DFT results

Crystal & Case & Functional & Remark & Quadrupole coupling C_Q of ²H [MHz] & Field-gradient asymmetry η \\
\hline
InGaZnO4 with an amorphous structure & H atom (of a hydroxyl; nearest O at 0.982 and 1.81 Å; its O has Ga at 1.91 Å (which has 5 O), In at 2.27 Å (6 O), In at 2.57 Å (6 O)) at interstitial H (charge +1; as a hydroxyl; nearest metals Ga at 2.4 Å, In at 2.5 Å, In at 2.7 Å, In at 2.9 Å and In at 3.0 Å) & HSE06 on r²SCAN geometries & such values missed their lab check, which had only other elements; a learned potential made the glass & 0.243 & 0.08 \\